Computed values

At the harmonic transition-state theory on RPBE//rev-vdW-DF2 level, the H2O* → OH* + H* step on the (0001) facet of Ru precovered with 1.3 hfac per nm² (1.59 nm² cell, hfac: hexafluoroacetylacetonate) (remark: the barrier may be too high, as the path starts above the reactants' lowest state; any barrier to entering the layer is left out) shows a base-10 logarithm of the reaction probability per incident gas molecule at 300 °C, if not blocked by the layer of -8.6. According to rev-vdW-DF2//r²SCAN+rVV10, the reaction Hf* + 4 F* + 4 Sn(acac)2(g) → Hf vacancy + Hf(acac)4(g) + 4 SnF(acac)(g) at a top Hf atom (originally bonded to 6 F) on amorphous-state HfOF2 (in-plane supercell area: 1.39 nm2) (remark: r2SCAN+rVV10 missed its lab check on which materials etch; one site of one small amorphous model) has a net reaction energy per atom removed of 1.56 eV. According to PBE0-D3(BJ)/SMD//B3LYP-D4, the aqueous cleavage of the Si-Si bond of Si(OH)3-Si(SiH3)2GeH3 (a cluster model of SiGe) by OH⁻ (3 further explicit waters, etchant at 1 mol/L, associative path) (remark: this method missed its lab check; the change with temperature is unreliable) has a log10 of the pseudo-first-order Eyring rate constant per bond in s⁻¹ at 80 °C and 1 mol/L etchant of 3.2. According to DFT-r2SCAN, ZnTe (F-43m) at a substitutional As doping level of 2.8×10²⁰ cm⁻³ (Te-site dopant fraction x = 1.56%) (periodic impurity array (q = 0), undoped r2SCAN+rVV10 latt. params., w/o SOC) (remark: the same calculation in HSE06 missed its lab check) has a ΔEBM (pristine host, rigid-band model, equal hole density) of 0.198 eV, an optical m* (undoped host, RBA, same hole density p) of 0.509 mₑ and a bare plasma frequency ωp of the pristine host under rigid-band p-type doping to the same carrier density of 0.868 eV. According to DFT-r2SCAN, a Ga atom (bonded to 4 O at 1.81 to 1.89 Å) in a-Ga-Zn-O (cation ratio Ga:Zn = 1:5) (sample 6, generated by quenching, no defect introduced) (remark: such values missed their lab check; a learned potential made the glass; the sign means little, as η is near 1) has a gallium-71 quadrupolar coupling C_Q of -12.0 MHz and an asymmetry parameter η of the electric field gradient tensor of 0.94. At the optB86b-vdW on r²SCAN geometries level, vacancy-mediated In diffusion in hexagonal AlCV2 (space group P6_3/mmc, No. 194) (substitutional on the Al site, paired with V_Al) (remark: not checked against measurements; activation energies built on it missed their lab check) shows a migration barrier within the (001) plane of 0.74 eV and an energy of the highest solute–vacancy exchange transition state above the lowest-energy solute–vacancy pair of 0.60 eV. At the binary-encounter-Bethe (BEB) theory on G0W0 levels//ωB97X-D3(BJ) level, gaseous CuCl(C2H4) (name: chloro(ethylene)copper) (remark: not checked against measurements) shows a 70 eV total electron ionisation (EI) cross-section of 11.5 Å², a 100 eV total electron ionisation (EI) cross-section of 11.8 Å², a 200 eV total electron ionisation (EI) cross-section of 10.2 Å², a 500 eV total electron ionisation (EI) cross-section of 6.66 Å² and a 1000 eV total electron ionisation (EI) cross-section of 4.24 Å². According to DFT-r2SCAN, a Ga atom (bonded to 4 O; 3.06 Å from the defect) at an O vacancy (charge +2; the missing O was bonded to 2 In and 1 Ga; nearest metals In at 2.3 Å, Ga at 2.7 Å, In at 2.8 Å, Ga at 3.1 Å and Ga at 3.3 Å) in amorphous mixed oxide of indium, gallium and zinc in the atomic proportions 1:4:1 (remark: such values missed their lab check; a learned potential made the glass) has a gallium-71 quadrupolar coupling C_Q of 15.7 MHz and an asymmetry parameter η of the electric field gradient tensor of 0.28. At the HSE06 on r²SCAN+rVV10 geometries level, a freestanding (010)-oriented Hf0.5Zr0.5O2 thin film 6 cation layers thick, cut from the ferroelectric orthorhombic Pca2_1 phase (polar axis: c, ordering: alternate Hf and Zr planes, adsorbate loading per face: 3 H2O per 27 Å²) (remark: this method missed its lab check; some molecules are loosely bound and turn easily; sensitive to the arrangement of H; the k-mesh can miss a band edge) shows a depth of the bulk valence band maximum below the higher of the two surface vacuum levels of 7.21 eV and an ionisation energy from the bulk band edge (face with the lower vacuum level) of 7.15 eV. According to DFT-r2SCAN, an O atom (bonded to 3 Ga; 2.88 Å from the defect) at an O vacancy holding one H (charge -1; as H on metal; the missing O was bonded to 3 Ga; nearest metals Ga at 1.4 Å, Ga at 1.9 Å, Ga at 2.0 Å, Ga at 3.2 Å and Ga at 3.5 Å) in amorphous In-Ga oxide (In:Ga = 1:5) (remark: not checked against measurements; a learned potential made the glass; metals trap two of the electrons, and in HSE06 such forms are almost never as stable as charge +1; without the cell's charged background, about 0.2 eV higher per unit of positive charge; with the core hole its sign may differ) has an O 1s XPS binding energy shift (initial-state approximation) referenced to the mean of all O sites in the defect-free film of 0.18 eV and an initial-state O 1s core-level binding energy shift relative to the same atom in the defect-free structure of 0.10 eV. At the DFT-r2SCAN level, antisite Si on the Hf sublattice paired with a B substitutional on Si (Si_{Hf}–B_{Si}) in tetragonal HfO4Si (space group I4_1/amd, No. 141) (charge-state-specific ground-state geometry) (remark: not checked against measurements) shows a relaxation volume ΔV_rel of the -2 charge state, Fermi energy at the valence band edge of -2.8 Å³ and a relaxation volume in charge state -2 with the Fermi level at the conduction band minimum of -10.7 Å³. According to ωB97M-V/C-PCM//B3LYP-D4, the aqueous cleavage of the Si-B bond of SiH2(OH)-BH3⁻ (a cluster model of boron-doped silicon) by water (helped by H3PO4) (3 further explicit waters, etchant at 1 mol/L, direct path with no adduct) (remark: this method missed its lab check) has a ΔG‡(25 °C, largest rise from reactants or any earlier minimum) of 72.8 kJ/mol and a log10 of the pseudo-first-order Eyring rate constant per bond in s⁻¹ at 25 °C and 1 mol/L etchant of 0.0. According to r²SCAN+rVV10, the band of the symmetric Ga-O stretch of OH bonded to Ga and W (mixed with the bend of OH bonded to Ga and W; one mode per cell) at the reacting site after the step O-WF5* + H2O → O-WF4(OH)* + HF (earlier: WF6 binds at O-H and loses F as HF) on OH-terminated amorphous InGaZnO4 (6.9 OH nm⁻²) (slab model with a cell area of 1.2 nm²) (remark: one small patch, and a learned potential made the glass; the product may have lower forms) has a mean bond distance of the stretching bonds of 1.962 Å, a Cartesian interatomic force constant along the bond of 6.9 eV/Å² and a share of the assigned vibration in the band of 42 %. According to DFT-r2SCAN, the La_Ti substitution in the TiN(001)/amorphous HfO2/TiN(001) sandwich containing 5.2 extra O per nm² (1.2 Å from the outermost electrode layer at interface 1, site with 5 N + 1 O nearest neighbours, areal density 8.6×10¹³ cm⁻²) (remark: one site in one model) has a distance from the La atom to its nearest bonded neighbour, O of 2.430 Å and a Bader charge of the La atom of 2.06 e. According to r²SCAN+rVV10//rev-vdW-DF2, WOF4 on Si-terminated tetragonal WSi2(112) in the presence of preadsorbed oxygen (12.1 × 10¹⁴ atoms/cm²) (periodic surface cell of 1.24 square nanometres) (remark: the same calculation in rev-vdW-DF2 missed its lab check on clean surfaces; the surface itself rearranges; an adsorbed state may be short-lived; it may split as it lands; may include a further rebuilding of the surface) has an adsorption energy (negative values indicate binding) of -1.03 eV and a change in adsorption energy relative to the clean surface (positive = weaker binding) of -0.40 eV. At the DFT-r2SCAN level, a Cr substitutional on La (Cr_{La}) in A-La2O3 (total spin moment of 2 μB in the +1 charge state and 3 μB in the 0 charge state) (remark: from an extrapolated curve; such barriers missed their lab check, and real ones can be far lower) shows a classical electron capture barrier at charge +1 from the configuration coordinate diagram of 0.04 eV.